crystal	symmetry	system	functional	remark	γ_surf [J/m^2]
BaSn3S4(001)	P21/m, monoclinic	-	r²SCAN+rVV10	-	0.4
α-MnAs(10-12)	P63/mmc, hexagonal	-	r2SCAN meta-GGA	-	0.8
LiMnO4·3H2O(10-12)	P63mc, hexagonal	no spin	r²SCAN+rVV10	-	0.4
MnAl2Si(111)	P42/mnm, tetragonal	no spin	r2SCAN meta-GGA	-	1.7
FeCo6(010)	C2/m, monoclinic	-	r2SCAN meta-GGA	-	2.5
pyrite-type OsS2(100)	-	-	r2SCAN meta-GGA	-	1.5
Na3InZrSiO4(PO4)2	Cc	(11-1) surface	r2SCAN meta-GGA	-	0.7
Ba2NbVO6(001)	I4/mmm, tetragonal	-	r2SCAN meta-GGA	-	1.2
Sr4CoSbO8(201)	Cmmm, orthorhombic	-	r2SCAN meta-GGA	may be polar	1.0
Mn3Ga4(201)	C2/m, monoclinic	-	r2SCAN meta-GGA	-	1.2
Ca4Al6O13	I-43m	(111) surface	r2SCAN meta-GGA	may be polar	1.6
SrCaYRuO6(11-1)	Pc, monoclinic	-	r2SCAN meta-GGA	-	1.2
Be2SeS(112)	P-4m2, tetragonal	-	r2SCAN meta-GGA	-	0.6
Ti2Pd3(010)	Cmcm, orthorhombic	-	r2SCAN meta-GGA	-	1.7
LaCo4B(21-30)	P6/mmm, hexagonal	-	r2SCAN meta-GGA	-	1.8
Ga2SiSe(102)	I-42d, tetragonal	-	r²SCAN+rVV10	-	0.9
ZrNb2C2	C2/c	(131) surface	r2SCAN meta-GGA	-	2.0
L21 TmPd2Sn(111)	-	-	r²SCAN+rVV10	-	1.6
CaRu2Ga3(100)	Cmcm, orthorhombic	-	r2SCAN meta-GGA	-	1.2
KIrSe2(10-11)	P-3m1, trigonal	-	r2SCAN meta-GGA	-	0.6
Zn3MnS4	P-4m2	(113) surface	r2SCAN meta-GGA	-	0.7
Ag2GeSeS2(010)	Cmc21, orthorhombic	-	r²SCAN+rVV10	-	0.4
Ca3LaCr2Ti2O12(112)	P1, triclinic	-	r2SCAN meta-GGA	-	1.3
FeCuZn	P4/nmm	(001) surface	r2SCAN meta-GGA	-	1.6